Computed values

Formula  System  Functional  Remark  Result
In-Ga-Zn oxide (amorphous, 5:1:3 metal atomic ratio)  O atom (neighbours Zn at 2.08 Å (which has 4 O), In at 2.17 Å (6 O), In at 2.18 Å (6 O), In at 2.29 Å (5 O)), quenched structure 5, no defects  HSE06 ΔSCF on r2SCAN geometries  not checked against measurements; a learned potential made the glass  O 1s XPS binding energy shift vs. the mean over O atoms in the defect-free film -0.22 eV
amorphous indium zinc oxide with an atomic In:Zn ratio of 1:5  O atom (of those within 4 Å) whose 1s level changes most at interstitial H (charge -1)  LAK ΔSCF on r2SCAN geometries  not checked against measurements; a learned potential made the glass; without the cell's charged background, about 0.2 eV higher per unit of positive charge; some sites aren't minima in HSE06; some sites include a lasting rearrangement of the glass; most sites probably have a lower form  O 1s BE shift vs. the defect-free film's O mean (average of 24 sites) -0.16 eV; O 1s BE shift vs. the defect-free film's O mean (lowest of 24 sites) -0.97 eV; O 1s binding energy minus its mean over O atoms in the defect-free film, highest of 24 sites 0.51 eV; site-averaged oxygen 1s core-electron binding energy shift (ΔCEBE) for the 3 sites bonded to 1 indium and 2 zinc atoms, relative to the oxygen mean in the defect-free film -0.67 eV; site-averaged oxygen 1s core-electron binding energy shift (ΔCEBE) for the 8 sites bonded to 1 indium and 3 zinc atoms, relative to the oxygen mean in the defect-free film -0.05 eV; average O 1s chemical shift for oxygen bonded to 4 Zn (7 sites, relative to the mean oxygen binding energy in the defect-free film) -0.17 eV
all-amorphous Al₂O₃-on-In₃GaZn₂O₈ stack  O atom (bonded to 3 Al at 1.77 to 1.81 Å; 2.7 Å from the defect's centre; 1.1 Å into the amorphous Al2O3 from the interface) at an O vacancy (charge +2; 1.1 Å into the amorphous In3GaZn2O8 from the interface) in a stack  HSE06 ΔSCF  atoms' shifts narrowly missed their lab check; one small model of the interface; includes a wider rearrangement of the stack  defect-induced shift in the O 1s binding energy of the same atom 0.89 eV
In-Ga-Zn oxide (amorphous, 10:1:1 metal atomic ratio)  O atom (neighbours In at 2.12 Å (which has 5 O), In at 2.12 Å (4 O), In at 2.16 Å (5 O); 2.52 Å from the defect) at an O vacancy holding one H (charge +1; as H on metal; the missing O was bonded to 4 In; nearest metals In at 2.1 Å, In at 2.1 Å, In at 2.5 Å, In at 2.9 Å and Zn at 3.7 Å)  LAK ΔSCF on r2SCAN geometries  not checked against measurements; a learned potential made the glass; without the cell's charged background, about 0.2 eV higher per unit of positive charge  O 1s XPS binding energy shift vs. the mean over O atoms in the defect-free film 0.22 eV
amorphous In-Zn oxide (In:Zn = 1:3)  O atom (of those within 4 Å) whose 1s level changes most at an O vacancy holding one H (charge -1; with two electrons trapped on metals)  LAK ΔSCF on r2SCAN geometries  not checked against measurements; a learned potential made the glass; without the cell's charged background, about 0.2 eV higher per unit of positive charge; most sites may ionize in a larger cell; some sites aren't minima in HSE06; some sites include a lasting rearrangement of the glass; most sites are probably less stable than at charge +1  O 1s BE shift vs. the defect-free film's O mean (average of 27 sites) -0.54 eV; O 1s BE shift vs. the defect-free film's O mean (lowest of 27 sites) -1.73 eV; O 1s binding energy minus its mean over O atoms in the defect-free film, highest of 27 sites 0.79 eV; site-averaged oxygen 1s core-electron binding energy shift (ΔCEBE) for the 3 sites bonded to 2 indium and 2 zinc atoms, relative to the oxygen mean in the defect-free film -0.40 eV; site-averaged oxygen 1s core-electron binding energy shift (ΔCEBE) for the 6 sites bonded to 1 indium and 2 zinc atoms, relative to the oxygen mean in the defect-free film -1.12 eV; site-averaged oxygen 1s core-electron binding energy shift (ΔCEBE) for the 3 sites bonded to 1 indium and 3 zinc atoms, relative to the oxygen mean in the defect-free film 0.02 eV
amorphous HfO2 on amorphous In2O3  O atom (bonded to 3 In at 2.03 to 2.16 Å; 3.0 Å from the defect's centre; 4.2 Å into the amorphous In2O3 from the interface) at an O vacancy (charge 0; 1.3 Å into the amorphous In2O3 from the interface) in a stack  PBEsol ΔSCF on HSE06 geometries  atoms' shifts narrowly missed their lab check; one small model of the interface  defect-induced shift in the O 1s binding energy of the same atom 0.11 eV; initial-state O 1s binding energy shift relative to the same atom in the defect-free structure 0.33 eV; O 1s chemical shift due to final-state effects, relative to the same atom in the defect-free system -0.22 eV
amorphous gallium zinc oxide with an atomic Ga:Zn ratio of 1:1  O atom (of a hydroxyl; neighbours Ga at 1.85 Å (which has 4 O), Zn at 1.97 Å (4 O); H at 0.984 Å; 0.98 Å from the defect) at interstitial H (charge +1; as a hydroxyl; nearest metals Ga at 2.4 Å, Zn at 2.5 Å, Ga at 2.6 Å, Zn at 3.1 Å and Zn at 3.1 Å)  HSE06 ΔSCF on r2SCAN geometries  a learned potential made the glass; includes a lasting rearrangement of the glass; without the cell's charged background, about 0.2 eV higher per unit of positive charge  O 1s XPS binding energy shift vs. the mean over O atoms in the defect-free film 1.24 eV
InGaZnO₄ in the amorphous phase  O atom (neighbours Ga at 1.85 Å (which has 4 O), In at 2.12 Å (5 O), In at 2.14 Å (5 O); 3.62 Å from the defect) at an O vacancy with one H 2.4 Å away (charge -1; as H on metal; the missing O was bonded to 3 In and 1 Ga; the metals nearest to the vacant site are Ga at 1.4 Å, In at 1.9 Å, In at 2.1 Å, In at 2.5 Å and Ga at 3.4 Å)  r2SCAN ΔSCF  not checked against measurements; a learned potential made the glass; it may ionize in a larger cell; metals trap two of the electrons, and in HSE06 such forms are almost never as stable as charge +1; without the cell's charged background, about 0.2 eV higher per unit of positive charge  O 1s XPS binding energy shift vs. the mean over O atoms in the defect-free film -0.19 eV